CdV2O6 (C2/m) / r²SCAN+U / formation energy from the elements -2.18 eV atom⁻¹
MnCo2As (Fm-3m) / r²SCAN / shear modulus μ 80 GPa / Young's modulus (Y) 212 GPa
MgAl2SiP4 (Pmn2_1) / HSE / calculated VBM–CBM gap 2.43 eV
YCuO2 (P2/c) / r²SCAN / average screening contribution to the O 1s shift 1.40 eV
Cr2ZrVO6 (P-31c) / r²SCAN / density 5.40 g cm⁻³ / E_hull (compound itself excluded from the hull) 63 meV atom⁻¹ / E_coh per atom 6.18 eV atom⁻¹
(010)-oriented BaZn2As2 surface (Pnma) / r²SCAN+rVV10 / surface energy σ 0.82 J/m^2
Hf4Ru7As6 (P2_1/m) / r²SCAN / bulk modulus B0 188 GPa
Zn2NF (I-42d), temperature: 300 / Boltzmann equation in PET-OMat, on a structure that the potential relaxed and DFT didn't / mean relative phonon linewidth at room temperature (BTE, machine-learning potential) 64.04 %